Computed values

At the PBEsol on HSE06 geometries level, Al on Ga's site next to interstitial N in wurtzite GaN [P63mc] (charge 0, spin 1/2, about C1 symmetry, nucleus: Ga with 4 N at 1.89 to 1.94 Å, 2.78 Å from the atom with the most spin) shows a ⁶⁹Ga quadrupole coupling constant of 14.3 MHz and a N↑ − N↓ in the atom's Voronoi cell of 0.019 electrons.
At the HSE06 level, a nearest-neighbor Al_Ga–O_i pair in monoclinic gallium sesquioxide (charge +1, spin 1/2, on the Ga site with 6 O at a mean 2.00 Å, about C1 symmetry, nucleus: Ga with 6 O at 1.91 to 2.09 Å, 2.91 Å from the atom with the most spin) shows a ⁶⁹Ga quadrupole coupling constant of -13.9 MHz, an EFG asymmetry parameter η of 0.42, a N↑ − N↓ in the atom's Voronoi cell of -0.002 electrons, a s-projected spin magnetization within the atom's PAW sphere of -0.001 electrons and a p contribution to the site's PAW-sphere spin magnetisation of -0.002 electrons.